{"compound": "SrY6Te8", "space_group": "Fm-3m", "method": "r2SCAN+rVV10", "CIELAB lightness L*": 50, "a*": -9, "colour coordinate b*": -17, "CIELAB chroma": 20}
{"compound": "tetragonal Pd3Pt4Ge", "space_group": "I4/mmm", "method": "r2SCAN", "CIELAB lightness L*": 86, "a*": 2, "colour coordinate b*": 5, "CIELAB chroma": 6}
{"compound": "tetragonal BaSc2Sb2O", "space_group": "P4/mmm", "method": "r2SCAN+rVV10", "CIELAB lightness L*": 66, "a*": -2, "colour coordinate b*": -3, "CIELAB chroma": 4}
{"compound": "tetragonal Ti2PdSn", "space_group": "P4/mmm", "method": "r2SCAN", "CIELAB lightness L*": 75, "a*": 1, "colour coordinate b*": 7, "CIELAB chroma": 8}
{"compound": "orthorhombic V2MnAl", "space_group": "Immm", "method": "r2SCAN", "CIELAB lightness L*": 79, "a*": -1, "colour coordinate b*": 0.00, "CIELAB chroma": 1}
{"compound": "tetragonal Mg2PdAu4", "space_group": "I4/mmm", "method": "r2SCAN", "CIELAB lightness L*": 84, "a*": 2, "colour coordinate b*": 3, "CIELAB chroma": 4}
{"compound": "monoclinic Ba2Rh2In", "space_group": "C2/c", "method": "r2SCAN", "CIELAB lightness L*": 76, "a*": 2, "colour coordinate b*": 1, "CIELAB chroma": 2}
{"compound": "trigonal LaCuI", "space_group": "P-3m1", "method": "r2SCAN+rVV10", "CIELAB lightness L*": 51, "a*": 2, "colour coordinate b*": -10, "CIELAB chroma": 10}
{"compound": "tetragonal Sc5Ru4Al", "space_group": "P4/mmm", "method": "r2SCAN", "CIELAB lightness L*": 72, "a*": -4, "colour coordinate b*": 2, "CIELAB chroma": 4}
{"compound": "tetragonal Y2RuAu", "space_group": "P4/mmm", "method": "r2SCAN", "CIELAB lightness L*": 78, "a*": -3, "colour coordinate b*": 8, "CIELAB chroma": 9}
{"compound": "orthorhombic CaRu2Sb3", "space_group": "Cmcm", "method": "r2SCAN", "CIELAB lightness L*": 74, "a*": -1, "colour coordinate b*": 1, "CIELAB chroma": 1}
{"compound": "tetragonal La2PdPt3Ga4", "space_group": "P-4m2", "method": "r2SCAN", "CIELAB lightness L*": 77, "a*": 3, "colour coordinate b*": 7, "CIELAB chroma": 8}
{"compound": "tetragonal La2TiIr3Si4", "space_group": "P-4m2", "method": "r2SCAN", "CIELAB lightness L*": 74, "a*": 2, "colour coordinate b*": 2, "CIELAB chroma": 3}
{"compound": "tetragonal Y5Ag4Ga", "space_group": "P4/mmm", "method": "r2SCAN", "CIELAB lightness L*": 75, "a*": 1, "colour coordinate b*": 10, "CIELAB chroma": 10}
{"compound": "tetragonal Zr2VNi9", "space_group": "P4/mmm", "method": "r2SCAN", "CIELAB lightness L*": 84, "a*": 2, "colour coordinate b*": 0.00, "CIELAB chroma": 2}
{"compound": "tetragonal Y2Ni4ZnGe3", "space_group": "P-4m2", "method": "r2SCAN", "CIELAB lightness L*": 76, "a*": 2, "colour coordinate b*": 9, "CIELAB chroma": 9}
{"compound": "HfGe2", "space_group": "Fddd", "method": "r2SCAN", "CIELAB lightness L*": 79, "a*": 1, "colour coordinate b*": -1, "CIELAB chroma": 2}
{"compound": "Sc2RuBi", "space_group": "P4/mmm", "method": "r2SCAN", "CIELAB lightness L*": 77, "a*": 1, "colour coordinate b*": 1, "CIELAB chroma": 2}
{"compound": "Sr2GaSbP", "space_group": "P21/m", "method": "r2SCAN+rVV10", "CIELAB lightness L*": 62, "a*": 1, "colour coordinate b*": -4, "CIELAB chroma": 4}
{"compound": "rhombohedral YAu4ZnAl2", "space_group": "R-3m", "method": "r2SCAN", "CIELAB lightness L*": 83, "a*": 0.00, "colour coordinate b*": 5, "CIELAB chroma": 5}
{"compound": "tetragonal Sc3Ge2", "space_group": "P4/mbm", "method": "r2SCAN", "CIELAB lightness L*": 75, "a*": -1, "colour coordinate b*": 4, "CIELAB chroma": 5}
{"compound": "tetragonal LaPd6Te2", "space_group": "I4mm", "method": "r2SCAN", "CIELAB lightness L*": 74, "a*": 5, "colour coordinate b*": 1, "CIELAB chroma": 5}
{"compound": "L12 HoAl3", "method": "r2SCAN", "CIELAB lightness L*": 82, "a*": -1, "colour coordinate b*": -3, "CIELAB chroma": 3}
{"compound": "orthorhombic NbPtB", "space_group": "Cmcm", "method": "r2SCAN", "CIELAB lightness L*": 80, "a*": -3, "colour coordinate b*": 2, "CIELAB chroma": 4}